Compound & System & Theory & Remark & Most stable defect charge state with the Fermi energy at the valence-band maximum of GaN [e] & Stable charge state at the CBM of GaN [e] \\
\hline
Ge replacing Ga near the interface of SiO2 on the polar GaN surfaces & 3.2 Å into the GaN from its (0001) gallium-face interface with SiO2 (interface 1) & TASK & one site in one model; shallow levels aren't counted & 1 & 0.00 \\
•N≡Ga3 dangling bond with an added F, near the interface of Si3N4 on polar-face GaN & 1.1 Å into the GaN from its (000-1) nitrogen-face interface with Si3N4 (interface 2) & TASK & one site in one model; shallow levels aren't counted; a lower structure may be missing; the passivant doesn't stay bonded at the defect; the defect moves or rebonds away from this site & 0.00 & -2 \\